Simulation summary

Sc3BiN (Pm-3m, No. 221) was studied in HSE06 hybrid DFT, where its volume equals 18.0 Å³/atom. ScTiNi2 (P4/mmm, No. 123) was studied in PET-OMat-S (machine-learned potential), where its elastic constant C44 equals 41.36 GPa, its Poisson's ratio (Hill average) equals 0.346, its longitudinal speed of sound in a polycrystal equals 5.501 km/s, its transverse speed of sound in a polycrystal equals 2.671 km/s and its elastic Debye temperature equals 363.9 K. Within BEEF-vdW, TiMo3 (Fm-3m, No. 225) is found to have a volume of 15.8 Å³/atom. Hf2CuCo3 (P63/mmc, No. 194) was studied in DFT (PBEsol), where its formation energy equals -0.32 eV/atom. Within r2SCAN+rVV10+SOC, Rh2NiCuAl4 (Amm2) is found to have a density of states within about 0.2 eV of the Fermi level of 0.367 states/eV per atom. SrPb2Te3 (P-3m1, No. 164) was studied in rVV10+SOC, where its calculated band gap equals 0.39 eV. Within r2SCAN meta-GGA, MgPtNiIn (F-43m) (at 8 GPa) is found to have a volume of 14.8 Å³/atom. ZnTeSe2 (C2/m) (on the lattice of HgTeSe2) was studied in rev-vdW-DF2 (remark: doubtful), where its mean distance to the nearest neighbour equals 2.515 Å and its mean distance from the Zn site to its 2 nearest neighbours equals 2.393 Å. Within DFT (PBEsol), LuVO3 perovskite (at 5 GPa) is found to have a volume of 10.4 Å³/atom. Within HSE06+D3, Sc3SbSe2Te4 (Pm) is found to have a volume of 28.5 Å³/atom. C23H25NO4 (P-1, No. 2) (at 2 GPa) was studied in rVV10 (remark: doubtful: the cell isn't fully relaxed), where its lowest optical phonon at the zone centre (negative if imaginary) equals -26.43 cm⁻¹. In6TeSe2S3 (P3m1) (-2% uniaxial strain along [11-20]) was studied in revPBE0 (remark: doubtful), where its calculated band gap equals 1.26 eV. Within r2SCAN0+SOC, AuTaF6 (P42/mcm) is found to have a volume of 15.1 Å³/atom. Ta5VCr2 (I4/mmm) (+1.5% biaxial strain in the (110) plane) was studied in r2SCAN+rVV10+SOC, where its density of states within about 0.2 eV of the Fermi level equals 1.259 states/eV per atom. Within HSE06 hybrid DFT, Li3MoO3Br3 (R3) is found to have a formation energy of -1.62 eV/atom. Within r2SCAN+D3(BJ), ordered In0.25Al0.75Sb0.25As0.75 (P3m1, No. 156) (on the lattice of GaAl3SbAs3) is found to have a calculated band gap of 0.96 eV.